Computed values

At the PBEsol ΔSCF on r2SCAN+rVV10 geometries level, an N atom (bonded to H and 2 C, and to Al of the surface; donating 2 H bonds to F) of intact adsorbed HNMe2 on F/AlN(0001) at θ = 0.75 F per surface Al (coverage 1.00 per nm²) (remark: not checked against measurements; the slab has an unscreened polarization field; a bond of the surface opens) shows a N 1s core-level shift relative to N bonded to H and 2 C in gas-phase HNMe2 of 1.27 eV. At the HSE06 ΔSCF on r2SCAN+rVV10 geometries level, an N atom (bonded to H and 2 C, and to Zr of the surface) of intact adsorbed HNMe2 on bare (-111) surface of monoclinic ZrO2 (coverage 0.75 per nm²) (remark: not checked against measurements) shows a N 1s core-level shift relative to N bonded to H and 2 C in gas-phase HNMe2 of 0.25 eV. At the RPBE ΔSCF on r2SCAN+rVV10 geometries level, an N atom (bonded to 2 H, and to 2 W of the surface) of intact adsorbed NH2 on clean W(110) (coverage 0.88 per nm²) (remark: not checked against measurements; at best metastable, as a reacted form is lower) shows a N 1s BE shift from N with 3 bonded H neighbors in NH3 vapor (WF of the adsorbate-free surface added) of -2.58 eV. At the r2SCAN ΔSCF on r2SCAN+rVV10 geometries level, an N atom (in C4H12NSi; bonded to 2 C and Si, and to Ta of the surface) of reacted SiMe2(NMe2)2 (split into C4H12NSi (on Ta) and C2H6N (on Ta)) on bare θ-TaN(0001), ending in Ta (coverage 1.12 per nm²) (remark: not checked against measurements; the surface is metastable, as it has a lower form; other products may be lower) shows an E_B(N 1s) + Φ(adsorbate-free surface) − E_B(N 1s, N bonded to 2 C and Si in SiMe2(NMe2)2 gas) of 0.53 eV, an initial-state part of the N 1s shift (relative to N bonded to 2 C and Si in gaseous SiMe2(NMe2)2, after adding the adsorbate-free surface's work function) of 3.03 eV and a final-state (screening) part of the N 1s shift (relative to N bonded to 2 C and Si in gaseous SiMe2(NMe2)2, after adding the adsorbate-free surface's work function) of -2.50 eV. At the LAK ΔSCF on r2SCAN geometries level, an N atom (bonded to 6 Ta at 2.18 to 2.29 Å; 3.2 Å from the defect's centre; 4.4 Å into the electrode from the electrode's outer plane) at an N vacancy (4.4 Å into the electrode from the electrode's outer plane) in a stack of amorphous Al2O3 between TaN(001) electrodes with 4.8 more O per nm² (remark: atoms' shifts narrowly missed their lab check; one small model of the interface; the stack has a lower, rebuilt form) shows a N 1s BE shift vs. the same atom without the defect of -0.41 eV. At the HSE06 ΔSCF on r2SCAN+rVV10 geometries level, an N atom (in C4H13N2Si; bonded to 2 C and Si; one of 2 alike) of the adsorbed product of the step Ge-H* + SiH(NMe2)3 → Ge-SiH(NMe2)2* + HNMe2 on Ge(100)-(2×1) with the dangling bond of every dimer atom saturated by one H (coverage 0.78 per nm²) (remark: not checked against measurements; the product may have lower forms) shows a N 1s core-electron binding energy shift (ΔCEBE) from N attached to 2 C and one Si in gaseous (Me2N)3SiH of -0.90 eV. At the HSE06 ΔSCF on r2SCAN+rVV10 geometries level, an N atom (in a molecule with no bond to the surface; bonded to 2 C and Zr; one of 3 alike) of intact adsorbed ZrCp(NMe2)3 on a-SiO2 (4.1 OH/nm²) (coverage 0.69 per nm²) (remark: not checked against measurements; one small patch, and a learned potential made the glass; the surface is metastable, as it has a lower form; at best metastable, as a reacted form is lower) shows a N 1s chemical shift relative to N bonded to 2 C and Zr in gaseous cyclopentadienyltris(dimethylamido)zirconium, averaged over 3 such atoms of 0.65 eV. At the r2SCAN ΔSCF on r2SCAN+rVV10 geometries level, an N atom (bonded to 2 C and Sn; one of 2 alike) of intact adsorbed Sn(NMe2)4 on bare Al(111) (coverage 0.91 per nm²) (remark: not checked against measurements; partly dissociated, with a bond stretched by over 18%; at best metastable, as a reacted form is lower; a charge-transfer final state, so the main line may lie higher) shows a work-function-corrected N 1s binding energy shift (adsorbate-free surface Φ added) from N bonded to 2 C and Sn in tetrakis(dimethylamido)tin(IV) vapour of -1.67 eV and a final-state (screening) part of the N 1s shift (relative to N bonded to 2 C and Sn in gaseous Sn(NMe2)4, after adding the adsorbate-free surface's work function) of -1.83 eV. According to PBEsol ΔSCF on r2SCAN+rVV10 geometries, an N atom (in C4H12N2Si; bonded to 2 C and Si) of reacted SiH2(NMe2)2 (split into C4H12N2Si (on Ir) and 2 × H (on Ir)) on clean Ir(111) (coverage 0.98 per nm²) (remark: not checked against measurements; other products may be lower) has a core-level N 1s binding-energy shift (relative to N bonded to 2 C and Si in gaseous SiH2(NMe2)2, after adding the adsorbate-free surface's work function) of -0.20 eV. According to r2SCAN ΔSCF on r2SCAN+rVV10 geometries, an N atom (bonded to 2 C and Zr, and to Al of the surface) of intact adsorbed Zr(NMe2)4 on a-Al2O3 (7.2 OH/nm²) (coverage 0.45 per nm²) (remark: not checked against measurements; one small patch, and a learned potential made the glass; the surface is metastable, as it has a lower form; at best metastable, as a reacted form is lower) has a nitrogen 1s binding energy minus that of nitrogen bonded to 2 carbon atoms and one zirconium atom in gaseous Zr(NMe2)4 of 0.45 eV, a N 1s initial-state CLS (vs. N bonded to 2 C and Zr in gas-phase TDMAZr) of 0.96 eV and a final-state (screening) part of the N 1s shift relative to N bonded to 2 C and Zr in gaseous Zr(NMe2)4 of -0.51 eV. At the PBEsol ΔSCF on r2SCAN geometries level, an N atom (bonded to 4 Ti at 2.02 to 2.17 Å and 1 Al at 2.06 Å; bonded to the added Al; 0.3 Å into the electrode from the electrode's outer plane) at Al on Ti's site (in the electrode's outer plane) in a stack of O-enriched TiN(001)/monoclinic HfO2(010)/TiN(001) heterostructure (O excess of 7.5 nm⁻²) (remark: atoms' shifts narrowly missed their lab check; one small model of the interface) shows a N 1s BE shift vs. the same atom without the defect of -0.26 eV, a N 1s core-level shift in the initial-state approximation, with respect to the same atom in the absence of the defect of -0.29 eV and a final-state component of the N 1s CLS vs. the same atom in the defect-free cell of 0.03 eV. According to HSE06 ΔSCF on r2SCAN+rVV10 geometries, an N atom (bonded to 2 C, and to Ta of the surface) of intact adsorbed pyridine on a-Ta2O5 (4.7 OH/nm²) (coverage 0.79 per nm²) (remark: not checked against measurements; one small patch, and a learned potential made the glass; the surface is metastable, as it has a lower form) has a core-level binding-energy shift of N 1s with respect to N bonded to 2 C in pyridine vapor of -0.14 eV. According to PBEsol ΔSCF on r2SCAN+rVV10 geometries, an N atom (in C8H24N4Ta; bonded to 2 C and Ta; N-C 1.45 Å, N-Ta 2.00 Å; one of 2 alike) of reacted Ta(NMe2)5 (split into C8H24FN4Ta (with F from the slab, with no bond to the surface) and C2H6N (on Si)) on Si(100)-(2×1) with the dangling bond of every dimer atom saturated by one F (coverage 0.85 per nm²) (remark: not checked against measurements; other products may be lower) has a core-level N 1s binding-energy shift relative to N bonded to 2 C and Ta in gaseous Ta(NMe2)5, a mean over 5 such atoms of 0.75 eV. At the PBEsol ΔSCF on r2SCAN+rVV10 geometries level, an N atom (bonded to 2 C and Zr; accepting an H bond from O; one of 4 alike) of intact adsorbed Zr(NMe2)4 on 4H-SiC(0001), with one OH on each top Si atom (coverage 1.02 per nm²) (remark: not checked against measurements; an idealized termination; at best metastable, as a reacted form is lower) shows a nitrogen 1s binding energy minus that of nitrogen bonded to 2 carbon atoms and one zirconium atom in gaseous Zr(NMe2)4 of -0.21 eV. At the RPBE ΔSCF on r2SCAN+rVV10 geometries level, an N atom (bonded to 2 C and Hf) of intact adsorbed Hf(NEtMe)4 on clean Mo(110) (coverage 0.65 per nm²) (remark: not checked against measurements; the hole is probably overscreened in this small cell; a charge-transfer final state, so the main line may lie higher) shows a core-level N 1s binding-energy shift (relative to N bonded to 2 C and Hf in gaseous Hf(NEtMe)4, after adding the adsorbate-free surface's work function) of -0.10 eV. At the HSE06 ΔSCF on r2SCAN+rVV10 geometries level, an N atom (bonded to 2 C and Si) of intact adsorbed SiH3(NiPr2) on fluorinated monoclinic HfO2(-111) surface (18.3 F/nm²) (coverage 0.76 per nm²) (remark: not checked against measurements; the surface is metastable, as it has a lower form; a bond of the surface opens) shows a N 1s core-level shift with respect to gaseous SiH3(NiPr2) (its N bound to 2 C and Si) of 0.23 eV. According to r2SCAN ΔSCF, Al_B–Si_B in hexagonal boron nitride (at the measured lattice, charge -1, atom: N with 1 B at 1.40 Å, 1 Si at 1.72 Å and 1 Al at 1.74 Å, 1.7 Å from the defect) (remark: such values missed their lab check) has a N 1s XPS chemical shift relative to the defect-free host of -2.66 eV, an initial-state contribution to the N 1s core-level shift relative to the perfect crystal of -2.44 eV and a ΔE_B(N 1s) due to final-state effects (vs. the pristine host) of -0.22 eV. According to HSE06 ΔSCF, an N atom (bonded to 3 Si at 1.70 to 1.76 Å; 2.9 Å from the defect's centre; 6.2 Å into the amorphous Si3N4 from the other interface) at an N vacancy (charge 0; spin moment 1 μB; 6.2 Å into the amorphous Si3N4 from the interface) in a stack of SiO2/Si3N4 interface (remark: atoms' shifts narrowly missed their lab check; one small model of the interface; the mean of any spin-split line) has a N 1s chemical shift from the average binding energy in the bulk-like region of the amorphous Si3N4 in the absence of the defect of -0.11 eV. According to PBEsol ΔSCF on r2SCAN geometries, Sc on Ga's site next to interstitial F in wurtzite GaN [P63mc] (charge -1, atom: N with 3 Ga at 1.90 to 1.97 Å and 1 Sc at 2.11 Å, 2.1 Å from the defect) (remark: such values missed their lab check) has a N 1s XPS chemical shift relative to the defect-free host of -1.09 eV. According to r2SCAN ΔSCF on HSE06 geometries, an N atom (bonded to 1 H at 1.02 Å and 2 Si at 1.75 to 1.81 Å; 2.7 Å from the defect's centre; 2.2 Å into the amorphous Si3N4 from the interface at the N face (000-1) of Al0.25Ga0.75N) at an N vacancy (charge -1; 3.7 Å into the amorphous Si3N4 from the interface at the N face (000-1) of Al0.25Ga0.75N) in a stack of Si3N4/Al0.25Ga0.75N structure with polar interfaces (remark: atoms' shifts narrowly missed their lab check; one small model of the interface; includes this model's interface dipole) has a N 1s core-level shift (CLS) from the mean binding energy inside the Al0.25Ga0.75N in the absence of the defect of 0.36 eV. At the HSE06 ΔSCF on r2SCAN+rVV10 geometries level, an N atom (in C2H8NSi; bonded to 2 C and Si, and to Si of the surface) of reacted SiH3(NMe2) (split into C2H8NSi (on N and Si) and H (on Si)) on pristine (0001) facet of β-phase Si3N4 (coverage 0.67 per nm²) (remark: not checked against measurements; the surface is metastable, as it has a lower form; other products may be lower) shows a core-level N 1s binding-energy shift (relative to N bonded to 2 C and Si in gaseous SiH3(NMe2)) of 1.91 eV. According to r2SCAN ΔSCF on r2SCAN+rVV10 geometries, an N atom (in C9H17N2Zr; bonded to 2 C and Zr, and to Ti of the surface) of reacted ZrCp(NMe2)3 (split into C9H17N2Zr (on Si and Ti) and C2H6N (on Ti)) on bare C54-TiSi2(001) (coverage 0.64 per nm²) (remark: not checked against measurements; the thin slab distorts; the surface is metastable, as it has a lower form; other products may be lower) has a core-level N 1s binding-energy shift (relative to N bonded to 2 C and Zr in gaseous ZrCp(NMe2)3, a mean over 3 such atoms, after adding the adsorbate-free surface's work function) of -0.65 eV, an initial-state part of the N 1s shift (relative to N bonded to 2 C and Zr in gaseous ZrCp(NMe2)3, a mean over 3 such atoms, after adding the adsorbate-free surface's work function) of 1.31 eV and a final-state (screening) part of the N 1s shift (relative to N bonded to 2 C and Zr in gaseous ZrCp(NMe2)3, a mean over 3 such atoms, after adding the adsorbate-free surface's work function) of -1.96 eV. At the LAK ΔSCF on r2SCAN geometries level, an N atom (bonded to 6 Ti at 2.02 to 2.15 Å; 3.0 Å from the defect's centre; 4.2 Å into the electrode from the electrode's other outer plane) at O on N's site (4.2 Å into the electrode from the electrode's outer plane) in a stack of amorphous SiO2 between TiN(001) electrodes with 1.7 more O per nm² (remark: atoms' shifts narrowly missed their lab check; one small model of the interface) shows a N 1s BE shift vs. the same atom without the defect of 0.09 eV. According to HSE06 ΔSCF, an N atom (bonded to 4 Ga at 1.91 to 2.00 Å; 2.4 Å from the defect's centre; 3.2 Å into the GaN from the interface at the N face (000-1) of GaN) at interstitial H (charge -1; 4.6 Å into the GaN from the interface at the N face (000-1) of GaN) in a stack of Si3N4/GaN structure with polar interfaces (remark: atoms' shifts narrowly missed their lab check; one small model of the interface) has a N 1s core-level shift (CLS) from the mean binding energy inside the GaN in the absence of the defect of -0.72 eV. At the PBEsol ΔSCF on r2SCAN+rVV10 geometries level, an N atom (in C8H23HfN4; bonded to 2 C and Hf; N-C 1.45 Å, N-Hf 2.03 Å) of reacted Hf(NMe2)4 (split into C8H23HfN4 (on C) and H (on C)) on symmetrically dimerized bare diamond(100)(2×1) surface (coverage 0.99 per nm²) (remark: not checked against measurements; other products may be lower) shows a ΔE_B(N 1s) vs. N bonded to 2 C and 1 Hf in Hf(NMe2)4(g) of 0.40 eV.